First-principles data

Be6SiO8 [P-42m] by r²SCAN => direction-averaged CLTE at room temperature (full QHA with r2SCAN) 4.7 ppm/°C, r²SCAN fraction of the positive part of CTE(300 K) compensated by modes with γ_i < 0 0.00 %, ratio of lattice thermal conductivity to coefficient of linear thermal expansion at room temperature (r2SCAN) 22.26 MW/m